Computed values

WRe [Cmmm] (-2% biaxial strain in the (100) plane) was studied in PBEsol, where its distance from tungsten to the furthest atom in its first coordination sphere equals 2.696 Å and its out-of-plane strain ε_⊥ for the (100) orientation equals 2.415 %.
WSSe [Cm] (+1.6% biaxial strain in the (100) plane) was studied in PBE+D3(BJ), where its distance from tungsten to the furthest atom in its first coordination sphere equals 2.550 Å and its out-of-plane strain ε_⊥ for the (100) orientation equals -0.571 %.
Within PBE, TaWN2 [Pmm2] (ε_biax = +3% in the (100) plane) is found to have a distance from tungsten to the furthest atom in its first coordination sphere of 2.240 Å and an out-of-plane strain ε_⊥ for the (100) orientation of -1.612 %.
WMo3 [Pmma] (+2.4% uniaxial strain along [001]) was studied in PBEsol, where its distance from tungsten to the furthest atom in its first coordination sphere equals 2.760 Å and its average lateral strain equals -0.682 %.
Within PBE, W2Mo [Fmmm] (under uniaxial strain of -3% in the [100] direction) is found to have a distance from tungsten to the furthest atom in its first coordination sphere of 2.745 Å and an average lateral strain of 0.848 %.
Within PBE, W3Ag [P2/m] (at 5 GPa) is found to have a distance from tungsten to the furthest atom in its first coordination sphere of 3.309 Å and a relative volume change of -2.025 %.
WMoNi2 [Pmm2] (+0.8% biaxial strain in the (100) plane) was studied in PBEsol, where its distance from tungsten to the furthest atom in its first coordination sphere equals 2.730 Å and its out-of-plane strain ε_⊥ for the (100) orientation equals -0.598 %.
Within LDA, WTiO4 [Cmmm] (under uniaxial strain of +2.25% in the [001] direction) is found to have a distance from tungsten to the furthest atom in its first coordination sphere of 2.005 Å and an average lateral strain of -0.699 %.
ordered W0.25Mo0.75S2 [Pmm2] (ε_biax = +1% in the (010) plane) was studied in PBE+D3(BJ), where its distance from tungsten to the furthest atom in its first coordination sphere equals 2.411 Å and its out-of-plane strain ε_⊥ for the (010) orientation equals -0.337 %.
TaW7 [C2/m] (-2.25% biaxial strain in the (001) plane) was studied in PBEsol, where its distance from tungsten to the furthest atom in its first coordination sphere equals 2.804 Å and its out-of-plane strain ε_⊥ for the (001) orientation equals 2.251 %.
Within PBE, Nb3W4Mo [Cmm2] (ε_biax = -1% in the (001) plane) is found to have a distance from tungsten to the furthest atom in its first coordination sphere of 3.237 Å and an out-of-plane strain ε_⊥ for the (001) orientation of 1.015 %.
ordered W0.75Mo0.25Si2 [C2/m] (at 8 GPa) was studied in PBEsol, where its distance from tungsten to the furthest atom in its first coordination sphere equals 2.594 Å and its relative volume change equals -3.209 %.
Within r²SCAN+rVV10, TaW2MoS8 [Pmm2] (under uniaxial strain of -1% in the [100] direction) is found to have a distance from tungsten to the furthest atom in its first coordination sphere of 2.421 Å and an average lateral strain of 0.184 %.
ordered W0.75Mo0.25Se2 [Imm2] (ε_biax = -0.8% in the (010) plane) was studied in PBE+D3(BJ), where its distance from tungsten to the furthest atom in its first coordination sphere equals 2.532 Å and its out-of-plane strain ε_⊥ for the (010) orientation equals 0.322 %.
W6C5 [C2/m] (+1.5% uniaxial strain along [100]) was studied in LDA, where its distance from tungsten to the furthest atom in its first coordination sphere equals 2.286 Å and its average lateral strain equals -0.405 %.
W2NbMoGe2Si6 [Pm] (ε_biax = -2% in the (001) plane) was studied in PBEsol, where its distance from tungsten to the furthest atom in its first coordination sphere equals 2.756 Å and its out-of-plane strain ε_⊥ for the (001) orientation equals 0.908 %.
Within r²SCAN, ZrWO5 [Pm] (ε_biax = +1% in the (001) plane) is found to have a distance from tungsten to the furthest atom in its first coordination sphere of 2.128 Å and an out-of-plane strain ε_⊥ for the (001) orientation of -0.410 %.
WMo6C7 [Cm] (-1% biaxial strain in the (100) plane) was studied in PBE, where its distance from tungsten to the furthest atom in its first coordination sphere equals 2.206 Å and its out-of-plane strain ε_⊥ for the (100) orientation equals 0.518 %.
TaW3S8 [Pmm2] (ε_biax = -1% in the (010) plane) was studied in r²SCAN+D3(BJ), where its distance from tungsten to the furthest atom in its first coordination sphere equals 2.407 Å and its out-of-plane strain ε_⊥ for the (010) orientation equals 0.310 %.
W3O5Se4 [Amm2] was studied in rev-vdW-DF2, where its distance from tungsten to the furthest atom in its first coordination sphere equals 1.956 Å.
Within PBE, W2MoO9 [Cmmm] (-1% biaxial strain in the (010) plane) is found to have a distance from tungsten to the furthest atom in its first coordination sphere of 1.916 Å and an out-of-plane strain ε_⊥ for the (010) orientation of 0.319 %.
Within PBE, ZnWO4 [P2/c] (+1% biaxial strain in the (100) plane) is found to have a distance from tungsten to the furthest atom in its first coordination sphere of 2.159 Å and an out-of-plane strain ε_⊥ for the (100) orientation of -0.906 %.
HfWO5 [Pmn21] (-3.6% uniaxial strain along [100]) was studied in PBE, where its distance from tungsten to the furthest atom in its first coordination sphere equals 2.177 Å and its average lateral strain equals 1.112 %.
Within PBEsol, ordered W0.5Mo0.5 [Pmm2] (under uniaxial strain of -1.2% in the [010] direction) is found to have a distance from tungsten to the furthest atom in its first coordination sphere of 2.737 Å and an average lateral strain of 0.394 %.